Crystal  Symmetry  Case  Method  Remark  Formation energy [eV]
ScHfIrRh  F-43m  neutral Ir-on-Hf antisite, 32-atom cell, from the pure elements  MS1  doubtful: it includes the strain energy of another functional's geometry  2.22
rhombohedral Ga8P5Sb3  R3  neutral point defect P_Ga (next to 2 P and 2 Sb), vs. pure elements, 32 atoms/cell  r²SCAN  -  1.78
AlTiTaO6  P42nm  neutral Al vacancy, 36-atom cell, from the pure elements  TM  doubtful: it includes the strain energy of another functional's geometry  12.13
trigonal Ru2NaRb3O8  P-3m1  neutral point defect Rb_i, vs. pure elements, 28 atoms/cell  r²SCAN+rVV10  -  2.14
monoclinic GeSi13C2  Cm  neutral point defect C_Si (site 6 of 10), vs. pure elements, 32 atoms/cell  MACE-MPA-0 (machine-learned potential)  -  1.05
cubic V2U  Fd-3m  neutral point defect Vac_V, V-rich limit, 24-atom supercell  PBEsol+SOC  -  -0.12
hexagonal Lu5Si3  P6_3/mcm  neutral point defect V_Si, Lu-rich limit, 32-atom supercell  GGA-PBEsol  -  1.19
trigonal PdMnP  P31m  neutral point defect P_Mn, vs. pure elements, 27 atoms/cell  HSE  doubtful: it includes the strain energy of another functional's geometry  2.97
orthorhombic Ge7C  Imm2  neutral point defect V_Ge (site 1 of 7), Ge-rich limit, 32-atom supercell  r²SCAN  doubtful  2.23
orthorhombic Zn3CdSTe3  Pmm2  neutral point defect V_Te (next to 2 Cd and 2 Zn), vs. pure elements, 32 atoms/cell  r²SCAN+SOC  doubtful: it includes the strain energy of another functional's geometry  2.10
tetragonal Pd6TiSr  P4/mmm  neutral point defect V_Sr, vs. pure elements, 32 atoms/cell  SevenNet-l3i5 (machine-learned potential)  -  2.67
monoclinic CaB2S4  Cc  neutral point defect V_B (3-fold site), vs. pure elements, 42 atoms/cell  r²SCAN+D4  doubtful: it includes the strain energy of another functional's geometry  2.61
Sb4SeTe5  -  neutral point defect V_Sb (next to 2 Se and 4 Te) in a sheet, vs. pure elements, 20 atoms/cell  PET-OMAD-S (machine-learned potential)  -  1.28
hexagonal Zn6Mg6Ca  P6/mmm  neutral point defect V_Mg (12-fold site), vs. pure elements, 39 atoms/cell  PET-OMAD-S (machine-learned potential)  -  0.55
tetragonal AuFe2Hf5  I4/mcm  neutral point defect Fe_Au, vs. pure elements, 32 atoms/cell  AM05  doubtful: it includes the strain energy of another functional's geometry  1.59
ThRu4P12  Im-3  neutral Ru vacancy, 34-atom cell, from the pure elements  GGA-PBEsol  -  5.66
monoclinic V3WTa2C6  C2/m  neutral point defect Vac_V (site 1 of 2), vs. pure elements, 24 atoms/cell  GGA-PBEsol  -  4.58
monoclinic AlGa3Pt2Sc2  Cm  neutral point defect V_Sc (next to 3 Al, 7 Ga and 3 Pt), vs. pure elements, 32 atoms/cell  PET-OMat-S (machine-learned potential)  -  2.82
orthorhombic Ga2In2P3As  Fmm2  neutral point defect V_As, vs. pure elements, 32 atoms/cell  r²SCAN+D3(BJ)  doubtful: it includes the strain energy of another functional's geometry  3.01
HfTi5N4  P-1  neutral Ti vacancy (site 2 of 3), 30-atom cell, from the pure elements  GGA-PBEsol  -  3.35
hexagonal Al3Ga2PtSc3  P-62m  neutral point defect Al_i, vs. pure elements, 27 atoms/cell  r²SCAN  -  4.00
tetragonal Y2La9Ca  P4/mmm  neutral point defect Y_i, vs. pure elements, 24 atoms/cell  HSE  doubtful: it includes the strain energy of another functional's geometry  1.32
tetragonal Pd5TiSi  P4/mmm  neutral point defect Ti_Pd (12-fold site), vs. pure elements, 28 atoms/cell  GGA-PBEsol  -  1.12
trigonal Al3RhIr2Zr3  P31m  neutral point defect Al_Ir, vs. pure elements, 27 atoms/cell  GGA-PBEsol  -  1.30
monoclinic ZrLaTe3  C2/m  neutral point defect V_Te (3-fold site), vs. pure elements, 30 atoms/cell  optPBE-vdW  doubtful: it includes the strain energy of another functional's geometry  3.46
seligmannite PbCuAsS3  -  neutral point defect As_S (site 4 of 4), vs. pure elements, 24 atoms/cell  LDA  doubtful: it includes the strain energy of another functional's geometry  1.57
tetragonal InNiSc2  P4/mmm  neutral point defect Sc_i, vs. pure elements, 32 atoms/cell  HSE  doubtful: it includes the strain energy of another functional's geometry  3.68
monoclinic Zn3MgS3Te  Pm  neutral point defect V_S (site 3 of 3), vs. pure elements, 32 atoms/cell  PET-OMat-S (machine-learned potential)  -  3.50
LiScPdSn  F-43m  neutral Sc-on-Li antisite, 32-atom cell, from the pure elements  HSE  doubtful: it includes the strain energy of another functional's geometry  1.81
orthorhombic Ag3Pd  Pmmn  neutral point defect V_Ag (site 1 of 2), Pd-rich limit, 32-atom supercell  GGA-PBEsol  -  1.25
orthorhombic AuPdRhZr  Pmmm  neutral point defect V_Au, vs. pure elements, 32 atoms/cell  OFR2  doubtful: it includes the strain energy of another functional's geometry  1.92
Zn5S2SeTe2  Cm  neutral Se interstitial, 30-atom cell, from the pure elements  SOGGA  doubtful: it includes the strain energy of another functional's geometry  1.34